Compound, Case, Functional, Remark, ⁹¹Zr anisotropic hyperfine coupling constant b (A∥ = a + 2b) [MHz]
monoclinic ZrO₂, "Mn(Zr), charge -1, spin 2, about C1 symmetry, nucleus: Zr with 7 O at 2.06 to 2.31 Å, 3.3 Å from the atom with the most spin", PBEsol on HSE06 geometries, hardly checked against measurements for such a metal; the isotropic part lacks core polarization, -0.35